Calculated properties

Within DFT (r2SCAN), Ir3Si2 (P-3m1) (+1% biaxial strain in the (0001) plane) is found to have a lattice constant a of 4.025 Å, a lattice constant c of 5.086 Å, a density of 14.73 g/cm³, a mean distance to the nearest neighbour of 2.434 Å, a shortest distance from Si to its first shell of neighbours of 2.407 Å and a longest distance from Si to its first shell of neighbours of 2.677 Å. In the lab, unstrained Ir3Si2 (hexagonal, P63/mmc) shows a density of 15.22 g/cm³.
ZrGeSiN4 (Imma) was studied in DFT (r2SCAN), where its lattice constant a equals 5.955 Å, its lattice constant b equals 5.971 Å, its lattice constant c equals 8.447 Å, its density equals 5.483 g/cm³, its mean distance to the nearest neighbour equals 1.886 Å and its shortest distance from N to its first shell of neighbours equals 1.750 Å.